DFT results

r²SCAN ΔSCF on r²SCAN+rVV10 geometries gives an O atom (bonded to N and Si of the surface; accepting an H bond from O) of adsorbed atomic O on (0001)-oriented β-Si<sub>3</sub>N<sub>4</sub> with surface concentrations of 6.0 × 10¹⁴ OH/cm² and 6.0 × 10¹⁴ NH/cm² (θ = 0.67 nm⁻²) (remark: its lab check passed, but had no case like this; the surface is metastable, as it has a lower form; a bond of the surface opens; less sure, as electrons probably drifted into a level that the hole pulls down) a BE(O 1s) relative to E<sub>vac</sub> of the surface prior to adsorption (single-line experimental calibration) of 538.55 eV.

ωB97X-D3(BJ) gives the [MoCl<sub>5</sub>···SiH<sub>3</sub>OH]‡ transition state on the gas-phase pathway to Mo(OSiH<sub>3</sub>)Cl<sub>4</sub> + HCl (doublet path; second reactant: a molecular model of a lone silanol, in its smallest model; surface modeled: silica) an unsigned imaginary frequency ν<sub>i</sub> of 956 cm^-1, a Hirshfeld group charge Q of the atoms originating from the first reactant of 0.00 e and a N<sub>α</sub> − N<sub>β</sub> on the first reactant fragment of 0.99.

rev-vdW-DF2 gives an interstitial P atom beneath the IrSi(011) surface with Si termination (b<a<c axes, P at 1.3 atoms per nm², lowest-energy site in the 0–2.15 Å depth range) (remark: a host atom moved far off its site; metastable, as a structure with a displaced host atom lies over 1 eV lower) a largest shift in a host atom's position of 1.43 angstrom and an energy cost of distorting the host lattice of 3.48 eV.

RPBE predicts that C diffusion along the coincidence interface of Ru(0001) with Si-terminated 3C-SiC(111) (4:3 lattice match, 30° rotation, strains of 1.4% and 1.4% in SiC) (remark: the same calculation in r2SCAN missed its lab check; an idealized interface) has a migration activation energy E<sub>m</sub> of the C interstitial along [2-1-10] of 1.24 eV and a migration activation energy E<sub>m</sub> of the C interstitial along [01-10] of 1.24 eV.